{"formula": "SiHFClBr⁻(g) → SiHFBr(g) + Cl⁻(g)", "xc": "ωB97M-V//ωB97X-D3(BJ)", "remark": "not checked against measurements", "dissociation energy at 0 K [eV]": 1.76}
{"formula": "gas-phase dissociation CF2CFCF2⁻ → CF2=C=CF2 + F⁻", "case": "parent molecule: pentafluoroallyl radical", "xc": "ωB97M-V//ωB97X-D3(BJ)", "remark": "not checked against measurements", "dissociation energy at 0 K [eV]": 0.83}
{"formula": "dissociation of SeHBr⁻ into SeH⁻ and Br in the gas phase", "xc": "ωB97M-V//ωB97X-D3(BJ)", "remark": "not checked against measurements", "dissociation energy at 0 K [eV]": 1.75}
{"formula": "gas-phase reaction Ta(NH2)4⁻ → Ta(NH2)3⁻ + NH2", "xc": "ωB97M-V//ωB97X-D3(BJ)", "remark": "not checked against measurements; the ion is at best metastable", "dissociation energy at 0 K [eV]": 3.83}